Computed values

Compound, Case, Method, Remark, Result
amorphous indium-gallium oxide (2:1 In:Ga), "Ga atom (bonded to 5 O at 1.82 to 2.13 Å), quenched structure 8, no defects", HSE06 on r²SCAN geometries, such values missed their lab check; a learned potential made the glass, quadrupole coupling C_Q of ⁷¹Ga -23.9 MHz
amorphous In-Zn oxide (In:Zn = 1:2), "O atom (bonded to 2 In and 2 Zn at 1.99 to 2.16 Å) (the higher in coupling of 2 such), defect-free, quenched sample 3", r²SCAN, such values missed their lab check; a learned potential made the glass, quadrupole coupling C_Q of ¹⁷O 2.42 MHz; field-gradient asymmetry η 0.47
Hf(NH3)I adsorbate on the Hf/N-terminated HfN(100) facet, -, r²SCAN+rVV10//rev-vdW-DF2, the same calculation in rev-vdW-DF2 missed its lab check, "formation energy (against Hf(s), HI(g), NH3(g) and H2(g)) -2.44 eV"
Pd at the Σ5 (001) twist grain boundary in bcc Mo, solute concentration at the boundary of 1 atom/0.99 nm², GGA-PBEsol, the same calculation in r2SCAN missed its lab check, segregation energy from a substitutional site in bulk Mo (negative if bound) (most stable site) -1.17 eV